Simulation summary

- dimerized silicon (100)-(2×1) with one Si–H bond per dimer atom, reaction Si-H* + Ta(OEt)5 → Si-Ta(OEt)4* + EtOH (ligand exchange on a hydrogen-ended surface), 1.18 nm² cell: transition-state theory on rev-vdW-DF2//r2SCAN+rVV10 (remark: not checked against measurements; crowded by its periodic images; the products lie above the transition state) log10 surface reaction rate constant (s⁻¹, from the adsorbed state, 100 °C) -0.2, log10 surface reaction rate constant (s⁻¹, from the adsorbed state, 200 °C) 2.6, log10 surface reaction rate constant (s⁻¹, from the adsorbed state, 300 °C) 4.4, log10 surface reaction rate constant (s⁻¹, from the adsorbed state, 400 °C) 5.7
- α-SiO2 (cristobalite) (101) with 4.9 surface Si-CH3 moieties per nm², etch step (*O)3Si(CH3) + HF(g) + H2O(g) → (*O)3SiF + CH4(g) + H2O(g) (HF replacing CH3, with H2O as the proton's relay), 1.63 nm² cell: transition-state theory on RPBE//r2SCAN+rVV10 (remark: r2SCAN+rVV10 missed its lab check on barriers) log10 of the elementary-step rate constant in s⁻¹ from the adsorbed state at T = 25 °C -28.5, log10 of the elementary-step rate constant in s⁻¹ from the adsorbed state at T = 250 °C -11.6
- hydroxylated rutile SnO2(110) with 4.7 terminal OH and 4.7 bridging OH per nm², reaction O-GaEt2* + H2O → O-GaEt(OH)* + C2H6 (co-reactant's ligand exchange; following O-H* + GaEt3 → O-GaEt2* + C2H6; the grafted Ga is bonded to one O and one OH of the surface), 1.29 nm² cell: transition-state theory on r2SCAN+rVV10 (remark: this method missed its lab check on barriers; sensitive to the slab's thickness) log10 k_ads→TS (k in s⁻¹) at 300 °C 2.6, log10 k_ads→TS (k in s⁻¹) at 400 °C 4.0
- otherwise clean Ge(001)-2×1, reaction SiCl3* → SiCl2* + Cl* (decomposition of an adsorbed fragment; the group's Cl moves to a surface Ge atom that is two bonds from its site, and its Si atom bonds to a surface Ge atom that is two bonds from its site) at the two atoms of one dimer (Ge-SiCl3 and Ge-Cl), 2.56 nm² cell: transition-state theory on rev-vdW-DF2//r2SCAN+rVV10 (remark: r2SCAN+rVV10 missed its lab check on barriers; a state with two lone dangling bonds may have a lower, spin-polarized form; the saddle may be that of another motion) log10 of the rate coefficient for crossing the barrier, in s⁻¹, at 300 °C 3.9, log10 of the rate coefficient for crossing the barrier, in s⁻¹, at 400 °C 5.3, log10 of the rate coefficient for crossing the barrier, in s⁻¹, at 500 °C 6.3
- bare Co(0001), reaction OMe* + H* → MeOH (ligand's removal by adsorbed hydrogen; following MeOH → OMe* + H*), 0.84 nm² cell: transition-state theory on RPBE//r2SCAN+rVV10 (remark: not checked against measurements; this method's largest rise lies between other states) log10[k(100 °C)/s⁻¹], starting from the first state of the path -3.6, log10[k(200 °C)/s⁻¹], starting from the first state of the path 0.1, log10[k(300 °C)/s⁻¹], starting from the first state of the path 2.6, log10[k(400 °C)/s⁻¹], starting from the first state of the path 4.3
- otherwise hydrogen-covered diamond (110) surface, reaction SiH3* → SiH2* + H* (decomposition of an adsorbed fragment; the group's H moves to a surface C atom that is bonded to its site) at two bonded surface atoms (C-SiH3 and bare C), 1.07 nm² cell: transition-state theory on rev-vdW-DF2//r2SCAN+rVV10 (remark: r2SCAN+rVV10 missed its lab check on barriers; the reference surface relaxed to a lower form) log_10 of the elementary rate constant k in s⁻¹ for passage over the barrier at T = 700 °C 8.8, log_10 of the elementary rate constant k in s⁻¹ for passage over the barrier at T = 900 °C 9.5, log_10 of the elementary rate constant k in s⁻¹ for passage over the barrier at T = 1100 °C 10.0
- fluorinated β-Ga2O3(010) with 11.6×10¹⁴ F/cm², ligand transfer F* + CH3OH → OCH3* + HF, which hands OCH3 to a top Ga atom (originally bonded to 3 F and 2 O), 1.37 nm² cell: transition-state theory on ωB97M-V//r2SCAN+rVV10 (remark: r2SCAN+rVV10 missed its lab check on barriers; the products lie above the transition state; the surface is metastable, as it has a lower form) log10 k_ads→TS (s⁻¹) at 150 °C, adsorbed state as reactant 0.0, log10 k_ads→TS (s⁻¹) at 250 °C, adsorbed state as reactant 2.6, log10 k_ads→TS (s⁻¹) at 350 °C, adsorbed state as reactant 4.3
- OH-terminated anatase TiO2(001) with 4.7 terminal OH groups per nm², reaction O-H* + Ti(C5Me5)(OMe)3 → O-Ti(OMe)3* + C5Me5H (first ligand exchange), 1.28 nm² cell: transition-state theory on ωB97M-V//r2SCAN+rVV10 (remark: r2SCAN+rVV10 missed its lab check on barriers; a barrierless path may exist; a lower path may exist) log10 k_ads→TS (k in s⁻¹) at 100 °C -8.2, log10 k_ads→TS (k in s⁻¹) at 200 °C -3.7, log10 k_ads→TS (k in s⁻¹) at 300 °C -0.7, log10 k_ads→TS (k in s⁻¹) at 400 °C 1.3
- hydroxylated bixbyite In2O3(111), OH_br density = 3.4 nm⁻² (br = bridging), reaction O-InMe2* + O3 → O-InMe(CH2-OOOH)* (oxidant's insertion; following O-H* + InMe3 → O-InMe2* + CH4; the grafted In is bonded to one O and one OH of the surface), 1.78 nm² cell: transition-state theory on r2SCAN+rVV10 (remark: not checked against measurements; a higher saddle may lie on the way; a lower path may exist; one determinant describes ozone poorly) log10 k_ads→TS (k in s⁻¹) at 300 °C 7.2, log10 k_ads→TS (k in s⁻¹) at 400 °C 8.2
- hydroxylated m-HfO2(001) with 7.6 bridging OH per nm², reaction O-H* + O-SiH(NMe2)2* → (O)2SiH(NMe2)* + HNMe2 (later ligand exchange; following O-H* + SiH(NMe2)3 → O-SiH(NMe2)2* + HNMe2; the grafted Si is bonded to one O of the surface), 1.06 nm² cell: transition-state theory on r2SCAN+rVV10 (remark: this method missed its lab check on barriers; a higher saddle may lie on the way; a lower path may exist; the products lie above the transition state) log_10 of the elementary rate constant k in s⁻¹ for passage over the barrier at T = 100 °C 0.8, log_10 of the elementary rate constant k in s⁻¹ for passage over the barrier at T = 200 °C 3.3, log_10 of the elementary rate constant k in s⁻¹ for passage over the barrier at T = 300 °C 4.9, log_10 of the elementary rate constant k in s⁻¹ for passage over the barrier at T = 400 °C 6.0
- Cu(111) surface, no adsorbates or surface termination groups, reaction SiHMe3 → SiMe3* + H* (dissociative adsorption), 0.88 nm² cell: transition-state theory on rev-vdW-DF2//r2SCAN+rVV10 (remark: r2SCAN+rVV10 missed its lab check on barriers) log10 k_ads→TS (k in s⁻¹) at 300 °C 9.7, log10 k_ads→TS (k in s⁻¹) at 400 °C 10.0
- hydroxylated α-Al2O3(0001), with 15.3 bridging OH per nm², reaction O-H* + Al(iBu)3 → O-Al(iBu)2* + isobutane (first ligand exchange), 1.37 nm² cell: transition-state theory on rev-vdW-DF2//r2SCAN+rVV10 (remark: r2SCAN+rVV10 missed its lab check on barriers) log10 surface reaction rate constant (s⁻¹, from the adsorbed state, 100 °C) 3.7, log10 surface reaction rate constant (s⁻¹, from the adsorbed state, 200 °C) 5.7, log10 surface reaction rate constant (s⁻¹, from the adsorbed state, 300 °C) 7.0, log10 surface reaction rate constant (s⁻¹, from the adsorbed state, 400 °C) 7.9
- otherwise H-terminated 4H-SiC(11-20), reaction F* + H* → HF(g) (recombinative desorption) at two bonded surface atoms (Si-F and C-H), 1.07 nm² cell: transition-state theory on RPBE//r2SCAN+rVV10 (remark: r2SCAN+rVV10 missed its lab check on barriers; the products lie above the transition state) log_10 of the elementary rate constant k in s⁻¹ for passage over the barrier at T = 1100 °C 1.2, log_10 of the elementary rate constant k in s⁻¹ for passage over the barrier at T = 1350 °C 3.2, log_10 of the elementary rate constant k in s⁻¹ for passage over the barrier at T = 1600 °C 4.7
- GaF3(01-12) with an extra GaF3 formula unit, ligand transfer F* + SiCl2(CH3)2 → Cl* + SiFCl(CH3)2, which hands Cl to the added Ga atom (originally bonded to 6 F), 2.01 nm² cell: transition-state theory on rev-vdW-DF2//r2SCAN+rVV10 (remark: r2SCAN+rVV10 missed its lab check on barriers; a bond has opened before the start, over an unknown barrier; a higher saddle may lie on the way; the barrier may be largely the molecule's release from another site) log10 k_ads→TS (s⁻¹) at 150 °C, adsorbed state as reactant -0.5, log10 k_ads→TS (s⁻¹) at 250 °C, adsorbed state as reactant 2.0, log10 k_ads→TS (s⁻¹) at 350 °C, adsorbed state as reactant 3.7
- bare Ni(111), reaction MoCl5 → MoCl4* + Cl* (dissociative adsorption), 0.83 nm² cell: transition-state theory on r2SCAN+rVV10 (remark: this method missed its lab check on barriers) log10 k_ads→TS (k in s⁻¹) at 100 °C 11.4, log10 k_ads→TS (k in s⁻¹) at 200 °C 11.7, log10 k_ads→TS (k in s⁻¹) at 300 °C 11.8, log10 k_ads→TS (k in s⁻¹) at 400 °C 11.9
- Si0.5Ge0.5(100) with coadsorbed OH (on every dimer Si) and H (on every dimer Ge) in an alternating-side pattern along the row, etch step (*Ge)(*GeH)(*Si)Si(OH) + H2O(g) + H2O(g) → (*Ge)(*Si)Si(OH)2 + *GeH2 + H2O(g) (H2O breaking the Si-Ge dimer bond, with a second H2O as the proton's relay), at the Si that starts bonded to O at 1.66, Si at 2.36, Ge at 2.40 and Ge at 2.46 Å, whose 2.46 Å bond breaks, 1.22 nm² cell: transition-state theory on HSE06-D3(BJ)//r2SCAN+rVV10 (remark: r2SCAN+rVV10 missed its lab check on barriers; a higher saddle may lie on the way; one random arrangement of the alloy) log10 of the elementary-step rate constant in s⁻¹ from the adsorbed state at T = 25 °C -7.7, log10 of the elementary-step rate constant in s⁻¹ from the adsorbed state at T = 250 °C 0.2